Q: What does r²SCAN+rVV10 give for an antipolar o-ZrO2 (100) film (Pbca, freestanding, 6 cation layers thick) (indexed on a 10.1 × 5.3 × 5.1 Å cell, with 1 HCl taken up on each face per 27 Å² cell) (remark: not checked against measurements)?
A: The average cation Bader charge in cation layer 1 from the surface (averaged over both surfaces) is 2.63 e, the average cation Bader charge in cation layer 2 from the surface (averaged over both surfaces) is 2.68 e and the average cation Bader charge in cation layer 3 from the surface (averaged over both surfaces) is 2.68 e.

Q: What does r²SCAN+rVV10 give for a slab model of the orthorhombic Pca21 Hf0.5Zr0.5O2 (111) surface (free-standing, 5 cation layers) (polar axis c, Hf and Zr in alternate planes, with 4 HF taken up on each face per 45 Å² cell) (remark: not checked against measurements)?
A: The mean Bader charge of the cations in cation layer 1 from the face the polarization points toward is 2.70 e, the mean Bader charge of the cations in cation layer 2 from the face the polarization points toward is 2.67 e, the mean Bader charge of the cations in cation layer 3 from the face the polarization points toward is 2.68 e, the mean Bader charge of the cations in cation layer 4 from the face the polarization points toward is 2.67 e and the mean Bader charge of the cations in cation layer 5 from the face the polarization points toward is 2.72 e.

Q: What does r²SCAN+rVV10 give for a free-standing HfO2 slab (parent phase: monoclinic P21/c, orientation: (001), cation layers: 6) (with 2 × (O replaced by 2 F) on each face per 26 Å² cell) (remark: not checked against measurements)?
A: The average cation Bader charge in cation layer 1 from the surface (averaged over both surfaces) is 2.74 e, the average cation Bader charge in cation layer 2 from the surface (averaged over both surfaces) is 2.65 e and the average cation Bader charge in cation layer 3 from the surface (averaged over both surfaces) is 2.65 e.